Calculated properties

r2SCAN gives Ag2UV2Se6 (space group No. 12) a m*_DOS (electrons) of 1.5 m0, a CB effective density of states at 300 K of 4.7e+19 per cm³, a ΔE to next CB (same spin) of 0.16 eV, an energy of the opposite-spin conduction band minimum above the CBM of 0.72 eV, a mh* of 2.3 m0 and a m*_DOS,h of 2.2 m0.